Calculations on Pa5 Zr1 in C2/m with r2SCAN yield an unscreened Drude plasma frequency ħω_p of 4.84 eV, a minimum unscreened plasma energy over polarizations of 3.79 eV, a lowest plasmon energy ħω_pl of 14.28 eV, a localized surface plasmon resonance quality factor −ε1/ε2 at 633 nm of 0.68, an αs (opaque sample) of 24 % and a T_lum (film thickness 10 nm) of 12 %.

With r2SCAN+rVV10, we obtain for Cl5 I1 Tl1 in C2/c a formation energy of -0.6 eV per atom.

Calculations on Np1 O1 S1 in P4/nmm with r2SCAN yield a ratio of bulk modulus to shear modulus of 1.95, a longitudinal speed of sound of 4.90 km s⁻¹, a transverse acoustic velocity of 2.70 km s⁻¹, an average sound speed v_avg of 3.01 km s⁻¹, a Debye temperature θD of 353 K and a minimum lattice thermal conductivity κ_min of 0.89 W/(m·K).

Calculations on In1 Nb1 V2 in P4/mmm with r2SCAN yield an In 5p PDOS per atom integrated over occupied states of 2.5 and a centre of gravity of the occupied In 5p states with respect to the Fermi energy of -3.02 eV.

With r2SCAN+rVV10, we obtain for As4 Mo1 Na6 in P63mc a conduction-band effective mass of 2.10 m_e.

With r2SCAN, we obtain for La5 N1 Sn3 in P63/mcm an electric field gradient Vzz at Sn of 10.2 ×10²¹ V/m², an asymmetry parameter η of the Sn EFG tensor of 0.33, an electric field gradient Vzz at N of -0.08 ×10²¹ V/m², an asymmetry parameter η of the N EFG tensor of 0.00, a N quadrupolar coupling magnitude of 0.040 MHz and a highest nuclear quadrupole resonance frequency of nitrogen of 0.030 MHz.

With r2SCAN, we obtain for In4 Zn1 in I4/m a plasma frequency of 10.16 eV, a √⟨v_F²⟩ of 15.5 ×10⁵ m/s, a product of resistivity and mean free path of 7.71 ×10⁻¹⁶ Ω m², an ωp,min of 10.05 eV, a largest principal plasma frequency of 10.21 eV and a resistivity scaling figure of merit ρλ for the best axis of 7.68 ×10⁻¹⁶ Ω m².

With r2SCAN+rVV10, we obtain for Au1 In2 Se4 in I-4 a centre of gravity of the occupied Se 4p states with respect to the Fermi energy of -2.62 eV.

Calculations on Cu2 Nb1 O24 P6 V3 in P1 with r2SCAN+U yield a single-crystal elastic constant C11 of 181 GPa, a single-crystal elastic constant C12 of 57.3 GPa, a single-crystal elastic constant C13 of 50.4 GPa, a single-crystal elastic constant C22 of 164 GPa, a single-crystal elastic constant C23 of 55.9 GPa and a single-crystal elastic constant C33 of 111 GPa.

With r2SCAN+U, we obtain for Fe1 Ga1 O6 Sb1 in C2/c a Fe 3d PDOS per atom integrated over occupied states of 5.6, a centroid of the occupied Fe 3d PDOS (E_VBM = 0) of -5.83 eV, a Ga 4s PDOS per atom integrated over occupied states of 0.5, a centroid of the occupied Ga 4s PDOS (E_VBM = 0) of -5.82 eV, a Ga 4p PDOS per atom integrated over occupied states of 0.7 and a centroid of the occupied Ga 4p PDOS (E_VBM = 0) of -3.75 eV.

Calculations on La1 Rh4 Sn6 in I-42m with r2SCAN yield an unscreened Drude plasma frequency ħω_p of 2.80 eV, a minimum unscreened plasma energy over polarizations of 1.87 eV, a lowest plasmon energy ħω_pl of 14.62 eV, an αs (opaque sample) of 51 %, a T_lum (film thickness 10 nm) of 18 % and a width of the hyperbolic region of 0.00 eV.

With r2SCAN, we obtain for Al1 As6 Nb3 O24 in R3 a computed direct gap Eg^dir of 3.75 eV.

Calculations on Nb6VCu in I4/mmm with r2SCAN (remark: metallic, and in good metals electrons carry most of the heat) yield a ratio of bulk modulus to shear modulus of 4.17, a longitudinal speed of sound of 5.19 km s⁻¹, a transverse acoustic velocity of 2.21 km s⁻¹, an average sound speed v_avg of 2.50 km s⁻¹, a Debye temperature θD of 290 K and a minimum lattice thermal conductivity κ_min of 0.81 W/(m·K).

Calculations on Na2Zn2Si2O7 in Ama2 with r2SCAN shifted to the HSE06 gap yield an a-axis refractive index at 589 nm of 1.61, a refractive index for 589 nm light polarised parallel to the b-axis of 1.64 and a nc(589 nm) of 1.64.

Calculations on Ge1 O1 Se2 Sr1 in P212121 with r2SCAN yield an average Bader volume of Sr of 20.2 Å³, an average Bader volume of Ge of 12.4 Å³, an average Bader volume of O of 14.6 Å³ and an average Bader volume of Se of 38.7 Å³.

Calculations on Mo1 Rh4 Zn3 in P4/mmm with r2SCAN yield a Mo–Rh nearest-neighbor distance of 2.61 Å and a Rh–Zn nearest-neighbor distance of 2.61 Å.

With r2SCAN+rVV10, we obtain for Ca1 S4 Sn1 Sr2 in P2/m a Sn 5s PDOS per atom integrated over occupied states of 1.9, a centroid of the occupied Sn 5s PDOS (E_VBM = 0) of -5.08 eV, a Sn 5p PDOS per atom integrated over occupied states of 1.6, a S 3p PDOS per atom integrated over occupied states of 5.2 and a centroid of the occupied S 3p PDOS (E_VBM = 0) of -2.44 eV.

Calculations on F7 Fr3 Hg2 in I4/mmm with r2SCAN shifted to the HSE06 gap yield a refractive index n (λ → ∞) of 1.67, a high-frequency dielectric constant ε∞ of 2.79, a refractive index at 589 nm of 1.70, a long-wavelength birefringence of 0.004, a Δn(589 nm) of 0.003 and an Abbe's number of 38.

Calculations on P1 Zn1 in P-1 with r2SCAN yield an electric field gradient Vzz at Zn of 11.2 ×10²¹ V/m², an asymmetry parameter η of the Zn EFG tensor of 0.26, a Zn quadrupolar coupling magnitude of 33.0 MHz, a highest nuclear quadrupole resonance frequency of zinc of 9.77 MHz, an electric field gradient Vzz at P of 9.02 ×10²¹ V/m² and an asymmetry parameter η of the P EFG tensor of 0.24.

With r2SCAN, we obtain for HP-ErAgSn an Ag–Sn nearest-neighbor distance of 2.81 Å and an Er–Sn nearest-neighbor distance of 3.11 Å.

Calculations on Ca1 Y1 Zn2 in Fm-3m with r2SCAN yield a single-crystal elastic constant C11 of 82.2 GPa, a single-crystal elastic constant C12 of 36.2 GPa and a single-crystal elastic constant C44 of 44.8 GPa.

Calculations on GdPd2Cd in P63/mmc with r2SCAN yield a Pd–Cd nearest-neighbor distance of 2.76 Å and a Gd–Pd nearest-neighbor distance of 3.00 Å.

Calculations on Ba6Pd2HBr3 in C2/m with r2SCAN+rVV10 yield an average Ba Bader charge of 1.17 e, an average Pd Bader charge of -1.77 e, an average H Bader charge of -0.84 e and an average Br Bader charge of -0.89 e.

Calculations on strontium peroxide in P42/mnm with r2SCAN yield an O 2p PDOS per atom integrated over occupied states of 4.6 and a centroid of the occupied O 2p PDOS (E_VBM = 0) of -3.26 eV.

Calculations on As1 Na1 O6 U1 in P-1 with r2SCAN yield an average Bader volume of Na of 8.9 Å³, an average Bader volume of U of 15.0 Å³, an average Bader volume of As of 8.0 Å³ and an average Bader volume of O of 17.9 Å³.

Calculations on CaNi4AsP2 in P4/mmm with r2SCAN yield a Ni quadrupolar coupling magnitude of 11.9 MHz, a highest nuclear quadrupole resonance frequency of nickel of 6.14 MHz, an electric field gradient Vzz at As of 5.22 ×10²¹ V/m², an asymmetry parameter η of the As EFG tensor of 0.00, an As quadrupolar coupling magnitude of 39.2 MHz and a highest nuclear quadrupole resonance frequency of arsenic of 19.6 MHz.

Calculations on Au2 Ca1 Mg2 Zn2 in R-3m with r2SCAN yield a total DOS at the Fermi energy calculated with SOC of 0.44 per eV per atom.

With r2SCAN, we obtain for Cd6 Li1 Mg1 in P-6m2 an average Bader volume of Li of 3.9 Å³, an average Bader volume of Mg of 6.9 Å³ and an average Bader volume of Cd of 25.3 Å³.

Calculations on Al3 Ir2 Ni1 Ti2 Zr1 in Amm2 with r2SCAN yield an ε″ (interband, 3 eV) of 21 and an ε″ (interband, 5 eV) of 10.

Calculations on ZrNi12In3 in P4/mmm with r2SCAN yield a formation energy of -0.1 eV per atom.

With r2SCAN, we obtain for rubidium metaarsenite in Pbcm a Rb 4p PDOS per atom integrated over occupied states of 6.0, a centroid of the occupied Rb 4p PDOS (E_VBM = 0) of -9.22 eV, an As 4s PDOS per atom integrated over occupied states of 1.3, a centroid of the occupied As 4s PDOS (E_VBM = 0) of -6.84 eV, an As 4p PDOS per atom integrated over occupied states of 1.8 and a centroid of the occupied As 4p PDOS (E_VBM = 0) of -3.36 eV.

Calculations on Bi1 Cr2 O8 Sb1 in Cmmm with r2SCAN+U yield a splitting between the top valence band and the next same-spin band of 0.09 eV.